Calculated properties

When NiFe (P-6m2, no. 187) is calculated with r2SCAN + spin-orbit coupling, the iron orbital moment m_orb for S ∥ c is 0.057 μB and the m_orb(Fe) for M ∥ a is 0.052 μB.
When recoil-free γ-ray resonance absorption by iridium-193 in IrRh8 (I4/mmm, no. 139) is calculated with DFT (r2SCAN), the QS(Ir) is 0.08 mm/s, the principal EFG component V_zz at the Ir site is 0.50 ×10²¹ V/m² and the electric field gradient asymmetry η at the iridium nucleus is 0.00.
When HgK2Rb2P2 (R-3m, no. 166) is calculated with r2SCAN+rVV10, the principal EFG component V_zz at the Hg site is -76.2 ×10²¹ V/m², the electric field gradient asymmetry η at the mercury nucleus is 0.00, the abs(C_Q) for Hg is 713 MHz and the highest pure quadrupole resonance frequency of mercury is 357 MHz.
When C9H3BrOS2 (P-1, no. 2) is calculated with r2SCAN+rVV10 shifted to the HSE06 gap, the photon energy at which the direct absorption coefficient reaches 10 μm⁻¹ is 2.94 eV.